First-principles data

the gas-phase dissociative ionization e⁻ + Mg(OAc) → Mg⁺ + OAc + 2 e⁻ by B2GP-PLYP-D3(BJ)//ωB97X-D3(BJ) (remark: not checked against measurements) → 0 K thermochemical limit for the reaction 11.18 eV
gas-phase dissociative electron attachment e⁻ + YMe2(OH) → YMe2⁻ + OH by ωB97M-V//ωB97X-D3(BJ) (remark: not checked against measurements) → 0 K thermochemical limit for the reaction 4.60 eV
(2×1)-reconstructed Si(100) carrying one Cl on every dimer atom, etch step (*Ge)SiCl3 + *Ge-Cl → *Ge-*Ge + SiCl4(g) (SiCl4 leaving, with a neighbour's Cl; once the site has reacted with 2 Cl2; Ge in place of three of the site's Si neighbours), in-plane supercell area: 1.18 nm2 by rev-vdW-DF2//r²SCAN+rVV10 (remark: r2SCAN+rVV10 missed its lab check on desorption; includes the strain of a crowded layer; other bonds change too) → E_rxn to the isolated products -1.05 eV
m-Hf₀.₅Zr₀.₅O₂ (011) slab in vacuum (P21/c, 7 cation layers), alternating Hf and Zr planes, bare surfaces by r²SCAN+rVV10 (remark: not checked against measurements) → σ_surf along the 5.11 Å cell vector (tension-positive convention) -0.34 N/m, surface stress ⊥ 5.11 Å cell edge (+ tensile, − compressive) 3.67 N/m, magnitude of the shear component of the surface stress along the 5.11 Å axis 0.02 N/m
gaseous [WF5]2 by ωB97M(2)//PBE0-D3(BJ) (remark: a ground state's spin is unsure) → ΔE(BS singlet − triplet) 0.6 kJ/mol
Al replacing W at the (114)[1-10] STGB in C11b WSi₂, substitutional at a W site 1.1 Å from the GB plane, one solute per 0.82 nm² by r2SCAN (remark: not checked against measurements) → energy of the segregated solute minus that of the solute on a substitutional site in bulk WSi₂ -1.72 eV
Mg-substituted ZnO in the layered hexagonal phase, kept flat, with Mg at 58.3% cation-site occupancy, cell and ions relaxed to zero stress, single Mg₂₈Zn₂₀O₄₈ SQS cell by r²SCAN+rVV10 → cell volume divided by the number of cation sites 22.07 Å3, axial ratio 1.232
the reaction SiCl4* → SiCl3* + Cl* on Ni/Si-terminated NiSi(111) precovered with 2.6 Si per nm², 1.16 nm² cell by optB88-vdW//rev-vdW-DF2 (remark: the same calculation in rev-vdW-DF2 missed its lab check on clean surfaces' barriers; it binds differently on the clean surface) → transition-state destabilization relative to the clean surface, both energies referenced to the gas (positive = less stable) 0.08 eV
bare Mo(110) slab, reaction Ru(dmbd)(CO)3 → Ru(CO)3* + dmbd* (Ru(dmbd)(CO)3 = tricarbonyl(2,3-dimethylbutadiene)ruthenium), 1.12 nm² periodic slab model by r²SCAN+rVV10 (remark: this method missed its lab check on barriers; from a constrained structure, not a true saddle) → transition-state energy relative to the adsorbed state 0.97 eV, ΔETS (vs. separated reactants) -4.63 eV
indium phosphide InP [F-43m, cubic], nitrogen replacing phosphorus at the intrinsic stacking fault on the (111) plane, charge state 0 by PBEsol on rescaled r²SCAN geometries (VASP) (remark: not checked against measurements) → ΔE_seg (site adjacent to the fault plane, nearest position, negative = segregation favored) -0.001 eV, E_seg at the most stable site near the fault, negative for binding -0.009 eV
amorphous SiO2 with 4.1 OH per nm², isopropoxodimethylaluminium adsorbed on a full inhibitor layer of bis(dimethylamino)dimethylsilane (bound by SiMe2(NMe2)2 + H* → SiC4H12N* + C2H7N; 2.1 per nm²), 1.45 nm² cell by transition-state theory on HSE06-D3(BJ)//r²SCAN+rVV10 (remark: not checked against measurements; one patch of a glass that a learned potential made; the slab has a lower form; with estimated vibrations) → Arrhenius activation energy of molecular desorption at 250 °C 1.27 eV, log10(k_des/s⁻¹) for molecular desorption at 150 °C 5.4, log10(k_des/s⁻¹) for molecular desorption at 250 °C 8.3, log10(k_des/s⁻¹) for molecular desorption at 350 °C 10.3
ZnInGaO4 [R3m], Ti on Ga's site, ordered model, charge +1, no free-carrier scattering, 1e20 defects/cm³, averaged over directions by HSE06 (partly with r²SCAN force constants) + T-matrix and Boltzmann transport (remark: the same calculation in r2SCAN missed its lab check on dopants that give free carriers; the defect's scattering is probably a little low; the real, disordered material conducts heat much less well; probably a little high, from the phonon mesh) → lattice thermal conductivity reduction at 300 K 2.9 %, additional thermal resistivity at 300 K 1.2 m K/kW